Q: What does HSE06+SOC give for holes in Bi2(SO4)3 (R-3) (remark: The holes are so heavy that they may hop rather than move in bands, which the calculation assumes)?
A: The S at carrier concentration 1e+18 cm⁻³ and T = 300 K is 789 μV K⁻¹, the S at carrier concentration 1e+19 cm⁻³ and T = 300 K is 590 μV K⁻¹, the S at carrier concentration 1e+20 cm⁻³ and T = 300 K is 392 μV K⁻¹ and the S at carrier concentration 1e+21 cm⁻³ and T = 300 K is 187 μV K⁻¹.

Q: What does r²SCAN give for HfZr3O8 (P-1)?
A: The E_above_hull is 0.0 meV atom⁻¹, the cohesive energy is 7.60 eV per atom, the density is 6.84 g/cm^3 and the DFT+SOC formation energy is -3.756 eV per atom.

Task: estimate the r²SCAN result for GdMoO4F (P2_1/c).
Answer: E_above_hull 0.0 meV atom⁻¹, cohesive energy 6.16 eV per atom and density 5.52 g/cm^3

Task: estimate the r²SCAN result for yttrium trifluoride (P-3c1).
Answer: per cent change in a-axis length for a unit-cell volume change of 1 per cent 0.35 and percentage change in lattice constant c for a volume change of 1% 0.30

Q: What does r2SCAN+U give for Mg2MnF6 (P-31m)?
A: The volume per atom is 11.5 Å^3/atom.

Task: estimate the r²SCAN result for strontium titanium oxide (P2_1/m) (absolute temperature 600 K).
Answer: lattice contribution to the thermal conductivity along a within one grain of size 100 nm 1.9 W m-1 K-1, b-axis lattice thermal conductivity of a single 100 nm grain 3.3 W m-1 K-1 and κL along c in a single 100 nm grain 1.5 W m-1 K-1

Q: What does r2SCAN+SOC give for holes in rock-salt caesium iodide?
A: The S at carrier concentration 1e+18 cm⁻³ and T = 300 K is 682 μV K⁻¹, the S at carrier concentration 1e+19 cm⁻³ and T = 300 K is 484 μV K⁻¹, the S at carrier concentration 1e+20 cm⁻³ and T = 300 K is 292 μV K⁻¹ and the S at carrier concentration 1e+21 cm⁻³ and T = 300 K is 132 μV K⁻¹.

Q: What does r2SCAN+U give for rubidium vanadyl phosphate (P2_12_12_1)?
A: The square root of the per-axis mean-square displacement (MSD) of Rb at 298 K is 0.129 Å, the square root of the per-axis mean-square displacement (MSD) of V at 298 K is 0.095 Å, the square root of the per-axis mean-square displacement (MSD) of P at 298 K is 0.093 Å and the square root of the per-axis mean-square displacement (MSD) of O at 298 K is 0.125 Å.

Q: What does r2SCAN+rVV10 give for CaIn2Te4 (I422)?
A: The lattice vibrational free energy at 50 K is 17 meV atom⁻¹, the lattice vibrational free energy at 100 K is 8 meV atom⁻¹, the lattice vibrational free energy at 200 K is -24 meV atom⁻¹, the lattice vibrational free energy at 298 K is -67 meV atom⁻¹, the lattice vibrational free energy at 600 K is -245 meV atom⁻¹ and the lattice vibrational free energy at 1000 K is -541 meV atom⁻¹.

Task: estimate the HSE06+SOC result for HfTi2Ni4As4 (Pm).
Answer: σ3/τ (undoped, 300 K) 11 ×10¹⁸ per Ω m s, σ3/τ (undoped, 600 K) 13 ×10¹⁸ per Ω m s and σ3/τ (undoped, 900 K) 15 ×10¹⁸ per Ω m s

Q: What does r²SCAN give for LaAsO3 (P21/c)?
A: The frequency of the highest phonon mode is 801 cm-1, the maximum ωLO(Γ) is 801 cm-1, the mean phonon frequency is 315 cm-1, the Debye temperature from the mean lattice vibrational frequency is 604 K, the maximum phonon gap is 95 cm-1 and the zero-point energy is 58.5 meV atom⁻¹.

Task: estimate the r²SCAN result for Zr2Ni2AlSb (I-42d).
Answer: Fröhlich α (holes) 0.262, binding energy of the hole polaron 8.5 meV and average energy of the polar longitudinal-optic modes 32 meV

Task: estimate the r2SCAN+rVV10 result for CsAg2I3 (Pnma).
Answer: I a-axis RMS displacement at 298 K 0.213 Å, √⟨u_b²⟩ of I at 298 K 0.186 Å and u_rms,∥c(I, 298 K) 0.202 Å

Q: What does r²SCAN give for Sn3(AsO4)F3 (R3) (remark: has imaginary modes; without LO-TO splitting)?
A: The maximum zone-center phonon frequency (no LO-TO splitting) is 848 cm-1.

Task: estimate the r2SCAN+U result for MgNiSiO4 olivine (absolute temperature 300 K).
Answer: a-axis phonon thermal conductivity κph 7.8 W m-1 K-1, lattice thermal conductivity along [010] 11 W m-1 K-1 and lattice thermal conductivity along the c axis 12 W m-1 K-1

Q: What does r²SCAN give for D022 tantalum trialuminide (I4/mmm) (absolute temperature 600 K) (remark: metallic, and in good metals electrons carry most of the heat; by r2SCAN, their part is 30 W/(m K) at 300 K; the lattice part leaves out scattering by electrons, so may be too high)?
A: The phonon thermal conductivity is 11 W m-1 K-1, the phonon thermal conductivity of the isotopically pure crystal is 11 W m-1 K-1, the lattice thermal conductivity at a crystallite size of 100 nm is 8.4 W m-1 K-1, the lattice component of thermal diffusivity is 4.3 mm²/s, the CV per unit volume is 2.56 MJ/(m³ K) and the anharmonic phonon linewidth as a percentage of phonon frequency (weighted by heat capacity) is 1.6.